Calculated properties

[LDA] AuSnSb (space group F-43m, No. 216): mean magnitude of the group velocity on the Fermi surface = 6.992 10⁵ m/s